[HSE06] Ga2Ge2O7 [#15], carriers: electrons: smallest vertical energy difference, up to 5 eV, between the electron band and the next band near the conduction band edge in HSE06 = 2.37 eV